We ran DFT (PBEsol) on Ni$_{12}$PtFeCo$_{4}$ [No. 2] (+2% axial strain along [100] at fixed cross-section) and found that its density of electronic states g(E) within roughly 0.4 eV on either side of the Fermi level is 1.238 states/eV per atom, its degree of spin polarisation around E$_{F}$ is -64.67 %, its largest local spin magnetic moment μ$_{spin}$ is 2.754 μB, its energy relative to the unstrained structure is 5.288 meV atom⁻¹ and its applied uniaxial stress (σ > 0 for tension) is 7.532 GPa. When Pt$_{3}$SnZrSe$_{10}$ [No. 156] is calculated with hybrid DFT (HSE06), the density of electronic states g(E) within roughly 0.4 eV on either side of the Fermi level is 0.074 states/eV per atom. When TaNiPd [Pmmn] is calculated with DFT (PBEsol), the density of electronic states g(E) within roughly 0.4 eV on either side of the Fermi level is 0.529 states/eV per atom. We ran DFT (PBEsol) on AgPS [No. 62] (under 1.5 GPa) and found that its density of electronic states g(E) within roughly 0.4 eV on either side of the Fermi level is 0.067 states/eV per atom. When SnSi6C3Ge4 [Cm] is calculated with DFT (r2SCAN), the density of electronic states g(E) within roughly 0.4 eV on either side of the Fermi level is 0.161 states/eV per atom. When NbMoSe4 [Pmma] is calculated with DFT (r2SCAN), the density of electronic states g(E) within roughly 0.4 eV on either side of the Fermi level is 0.517 states/eV per atom. We ran DFT-LDA on PtNiTa [No. 12] (under 6 GPa) (remark: doubtful: the average over energy may be far from the value at the Fermi level itself, and can even change the other way) and found that its density of electronic states g(E) within roughly 0.4 eV on either side of the Fermi level is 0.491 states/eV per atom. When GaAl$_{2}$Cr$_{6}$B$_{6}$ [No. 12] is calculated with OFR2, the density of electronic states g(E) within roughly 0.4 eV on either side of the Fermi level is 0.628 states/eV per atom. When Sc2W2BC2 [P1] (-0.8% biaxial strain in the (001) plane) is calculated with HSE03, the density of electronic states g(E) within roughly 0.4 eV on either side of the Fermi level is 0.348 states/eV per atom. When Pb$_{2}$Sn$_{3}$Si [No. 156] is calculated with DFT (r2SCAN), the density of electronic states g(E) within roughly 0.4 eV on either side of the Fermi level is 0.165 states/eV per atom. We ran r2SCAN+rVV10 on TaMnSe5 [P21/m] (+1.5% uniaxial strain along [010]) (remark: not the ground state) and found that its density of electronic states g(E) within roughly 0.4 eV on either side of the Fermi level is 0.278 states/eV per atom, its degree of spin polarisation around E$_{F}$ is 67.44 % and its largest local spin magnetic moment μ$_{spin}$ is 3.817 μB. We ran DFT (PBEsol) on CuPt$_{12}$Mn$_{3}$ [No. 123] and found that its density of electronic states g(E) within roughly 0.4 eV on either side of the Fermi level is 0.886 states/eV per atom, its degree of spin polarisation around E$_{F}$ is 22.59 %, its Hill shear modulus is 99.95 GPa, its VRH Young's modulus is 264.9 GPa, its c$_{11}$ is 345.6 GPa and its c$_{12}$ is 207.9 GPa. We ran DFT (PBEsol) on Au9In3Bi2Sb [R3] (at 8 GPa) and found that its density of electronic states g(E) within roughly 0.4 eV on either side of the Fermi level is 0.332 states/eV per atom. When RbRaF6 [P3] is calculated with r2SCAN+SOC (remark: doubtful: the cells may differ in a second way, such as a distortion that only some of them made, so their differences needn't come from the stated change), the density of electronic states g(E) within roughly 0.4 eV on either side of the Fermi level is 0.394 states/eV per atom. When Zr$_{2}$Hf$_{2}$S$_{5}$Te$_{3}$ [No. 6] ([001] axis strained uniaxially by -3.6%) is calculated with DFT-LDA, the density of electronic states g(E) within roughly 0.4 eV on either side of the Fermi level is 0.196 states/eV per atom. When Y6Au4AlGa [Pmmm] is calculated with HISS, the density of electronic states g(E) within roughly 0.4 eV on either side of the Fermi level is 0.395 states/eV per atom. We ran BEEF-vdW on GaAl$_{2}$Zn$_{3}$Au$_{3}$Hf$_{3}$ [No. 2] and found that its density of electronic states g(E) within roughly 0.4 eV on either side of the Fermi level is 0.468 states/eV per atom. We ran hybrid DFT (HSE06) on TaMo$_{3}$Se$_{8}$ [No. 164] and found that its density of electronic states g(E) within roughly 0.4 eV on either side of the Fermi level is 0.362 states/eV per atom. We ran vdW-DF-cx on AuPd$_{4}$Mn [No. 2] and found that its density of electronic states g(E) within roughly 0.4 eV on either side of the Fermi level is 0.829 states/eV per atom and its largest local spin magnetic moment μ$_{spin}$ is 3.816 μB. We ran TASK on Ga$_{3}$Fe$_{13}$ [No. 38] and found that its density of electronic states g(E) within roughly 0.4 eV on either side of the Fermi level is 0.478 states/eV per atom, its degree of spin polarisation around E$_{F}$ is -46.10 % and its largest local spin magnetic moment μ$_{spin}$ is 2.862 μB. When Sn$_{2}$Au$_{5}$Cu$_{5}$ [No. 3] (under 10 GPa) is calculated with BEEF-vdW, the density of electronic states g(E) within roughly 0.4 eV on either side of the Fermi level is 0.271 states/eV per atom. When AlIr$_{6}$Fe [No. 123] (moments aligned ↑↑↓) is calculated with DFT (PBEsol), the density of electronic states g(E) within roughly 0.4 eV on either side of the Fermi level is 0.950 states/eV per atom, the degree of spin polarisation around E$_{F}$ is 5.31 % and the largest local spin magnetic moment μ$_{spin}$ is 2.224 μB. When RuSr$_{3}$O$_{6}$ [No. 148] is calculated with AM05 (remark: doubtful: the average over energy may be far from the value at the Fermi level itself, and can even change the other way), the density of electronic states g(E) within roughly 0.4 eV on either side of the Fermi level is 0.424 states/eV per atom. We ran optB88-vdW on Sn5Ge10Pb [P3m1] and found that its density of electronic states g(E) within roughly 0.4 eV on either side of the Fermi level is 0.120 states/eV per atom.